DFT results

Task: estimate the rev-vdW-DF2 result for CH$_2$CO_ads on cobalt (0001).
Answer: d(C_ads–Co_surf), shortest 1.92 Å, d(O_ads–Co_surf), shortest 1.97 Å, longest C-H bond length in the adsorbate 1.12 Å, adsorbate C–C bond length 1.44 Å and length of the C–O bond in the adsorbed state 1.29 Å